## Ag (space group Fm3̄m), molybdenum on a lattice site (Mo_Ag)
RPBE results
local magnetic moment of the Mo defect atom, positive when parallel to the cell's total moment: 2.81 Bohr magnetons